Calculated properties

Calculations on the La-Mg compound La4Mg3 (I4/mmm, #139) with r²SCAN yield a hyperbolic bandwidth of 0.00 eV and an average interband ε₂ between 800 and 2500 nm of 47.

Calculations on the Ag-Sn-Bi compound Ag2SnBi (Pbcm, #57) with r2SCAN+rVV10 yield a hyperbolic bandwidth of 0.00 eV and an average interband ε₂ between 800 and 2500 nm of 63.

With r²SCAN, we obtain for Li8AuCd3 (Cm) a hyperbolic bandwidth of 0.00 eV and an average interband ε₂ between 800 and 2500 nm of 27.

With r²SCAN, we obtain for Ge1 S5 Sc5 (C2/m, #12) a hyperbolic bandwidth of 0.00 eV and an average interband ε₂ between 800 and 2500 nm of 3.6.

With r²SCAN, we obtain for ScNb5 (Cmmm) a hyperbolic bandwidth of 0.00 eV and an average interband ε₂ between 800 and 2500 nm of 63.

Calculations on the Ti-Cu-Zn compound TiCuZn (P4/nmm, #129) with r²SCAN yield a hyperbolic bandwidth of 0.00 eV and an average interband ε₂ between 800 and 2500 nm of 36.

Calculations on the Mg-Zn compound Mg6Zn5 (C2/m, #12) with r²SCAN yield a hyperbolic bandwidth of 0.00 eV and an average interband ε₂ between 800 and 2500 nm of 71.

With r2SCAN+rVV10, we obtain for Ge1 Ni5 Te2 (I4/mmm, #139) a hyperbolic bandwidth of 0.00 eV and an average interband ε₂ between 800 and 2500 nm of 34.

With r²SCAN, we obtain for BaPdAu2 (R-3m) a hyperbolic bandwidth of 0.00 eV and an average interband ε₂ between 800 and 2500 nm of 8.6.

Calculations on Sr5CaZn6 (Cmmm) with r²SCAN yield a hyperbolic bandwidth of 0.00 eV and an average interband ε₂ between 800 and 2500 nm of 26.

With r²SCAN, we obtain for V2Ni8Ge (C2/m) a hyperbolic bandwidth of 0.00 eV and an average interband ε₂ between 800 and 2500 nm of 58.

With r²SCAN, we obtain for the Ca-Ag-Ga compound Ca3AgGa2 (P4/mmm, #123) a hyperbolic bandwidth of 0.00 eV and an average interband ε₂ between 800 and 2500 nm of 27.

With r²SCAN, we obtain for the La-Rh-Ir-Al compound La2RhIrAl4 (Amm2, #38) a hyperbolic bandwidth of 0.00 eV and an average interband ε₂ between 800 and 2500 nm of 33.

Calculations on the Pd-Al compound Pd3Al2 (P63/mmc, #194) with r²SCAN yield a hyperbolic bandwidth of 0.00 eV and an average interband ε₂ between 800 and 2500 nm of 48.

Calculations on the La-Pt-In-Ga compound La2Pt4InGa3 (P-4m2, #115) with r²SCAN yield a hyperbolic bandwidth of 0.00 eV and an average interband ε₂ between 800 and 2500 nm of 39.

With r²SCAN, we obtain for the Ni-Zn-Sn compound Ni3Zn2Sn2 (R3m, #160) a hyperbolic bandwidth of 0.00 eV and an average interband ε₂ between 800 and 2500 nm of 23.

With r²SCAN, we obtain for ZrNiAu (I4mm) a hyperbolic bandwidth of 0.00 eV and an average interband ε₂ between 800 and 2500 nm of 11.

With r²SCAN, we obtain for Mg5Ga2Sn (I4/mcm) a hyperbolic bandwidth of 0.00 eV and an average interband ε₂ between 800 and 2500 nm of 55.

Calculations on Ni3RhTe8 (C2/m) with r2SCAN+rVV10 yield a hyperbolic bandwidth of 0.00 eV and an average interband ε₂ between 800 and 2500 nm of 40.

With r²SCAN, we obtain for BaMg2Ag2Ga2 (R-3m) a hyperbolic bandwidth of 0.00 eV and an average interband ε₂ between 800 and 2500 nm of 31.

Calculations on the Ca-Cu-Al compound CaCuAl4 (Cmcm, #63) with r²SCAN yield a hyperbolic bandwidth of 0.00 eV and an average interband ε₂ between 800 and 2500 nm of 43.

Calculations on the Ca-Al compound CaAl3 (P63/mmc, #194) with r²SCAN yield a hyperbolic bandwidth of 0.00 eV and an average interband ε₂ between 800 and 2500 nm of 62.

With r²SCAN, we obtain for LaNi2Au3 (P6/mmm) a hyperbolic bandwidth of 0.00 eV and an average interband ε₂ between 800 and 2500 nm of 62.

With r²SCAN, we obtain for YZr4N4 (I4/m) a hyperbolic bandwidth of 0.00 eV and an average interband ε₂ between 800 and 2500 nm of 39.

Calculations on gold tin silicide (Au5SnSi) (P4/mmm, #123) with r²SCAN yield a hyperbolic bandwidth of 0.00 eV and an average interband ε₂ between 800 and 2500 nm of 38.

Calculations on MgTi (Cmme) with r²SCAN yield a hyperbolic bandwidth of 0.00 eV and an average interband ε₂ between 800 and 2500 nm of 42.

With r²SCAN, we obtain for the Ba-Pt-Ga compound Ba4PtGa3 (Pmm2, #25) a hyperbolic bandwidth of 0.00 eV and an average interband ε₂ between 800 and 2500 nm of 22.

Calculations on gallium hafnium selenide (GaHf4Se8) (R-3m, #166) with r2SCAN+rVV10 yield a hyperbolic bandwidth of 0.55 eV and an average interband ε₂ between 800 and 2500 nm of 1.4.

With r²SCAN, we obtain for the Hf-Rh-Cu compound Hf3Rh2Cu (P4/mmm, #123) a hyperbolic bandwidth of 0.00 eV and an average interband ε₂ between 800 and 2500 nm of 43.

Calculations on the Y-In compound Y3In4 (R-3, #148) with r²SCAN yield a hyperbolic bandwidth of 0.00 eV and an average interband ε₂ between 800 and 2500 nm of 42.

With r²SCAN, we obtain for the Ba-Au-Ga-Sn compound Ba2AuGa3Sn4 (P-4m2, #115) a hyperbolic bandwidth of 0.20 eV and an average interband ε₂ between 800 and 2500 nm of 27.

With r²SCAN, we obtain for Ca2 Cu4 Ge1 Si1 (P-3m1, #164) a hyperbolic bandwidth of 0.27 eV and an average interband ε₂ between 800 and 2500 nm of 13.